Calculated properties

When bulk PbO2 (β, P42/mnm) is measured, the optical gap is 1.7 eV. According to HSE06 hybrid DFT, the beta-PbO2(001) surface in P42/mnm, #136 (5.1 Å slab) has a calculated electronic band gap of 1.50 eV.
At the HSE06 hybrid DFT level, the Li4SeO5(001) surface in C2/c, #15 (7.8 Å slab) shows a calculated electronic band gap of 4.89 eV.
According to HSE06 hybrid DFT, Na3Li2SbO5 in Cm, #8 has a calculated electronic band gap of 3.89 eV.
According to HISS, a sheet of Hf2VS4Te2 in C2/m, #12 (2-layer) has a calculated electronic band gap of 0.00 eV.
At the HSE06 hybrid DFT level, ordered Hg0.5Zn0.5Te in Pna21, #33 shows a calculated electronic band gap of 1.00 eV.
According to r2SCANh+SOC, ScInSe2 in R-3m, #166 has a calculated electronic band gap of 0.73 eV.
At the r2SCAN+rVV10 level, the (110) surface of MgMnAu2 in Fm-3m (4.5 Å film) shows a calculated electronic band gap of 0.00 eV.
At the HSE06 hybrid DFT level, RbGa2F7 in Cmmm, #65 shows a calculated electronic band gap of 6.33 eV.
At the DFT (PBEsol) level, a (010) film of MnIr5 (about 11 Å thick, with Pt for the outermost Ir) shows a calculated electronic band gap of 0.00 eV.
According to r2SCAN meta-GGA, a (100) film of AgZn2GaS4 (~11 Å slab cut parallel to {110} of the tetragonal parent structure, with O occupying the outermost S sites) has a calculated electronic band gap of 2.26 eV.
According to HSE06 hybrid DFT, the LaRuGe3(100) surface in I4mm, #107 (4.4 Å slab) has a calculated electronic band gap of 0.00 eV.
According to r2SCAN+D3(BJ), ordered In0.75Ga0.25Se in Cm, #8 has a calculated electronic band gap of 0.77 eV.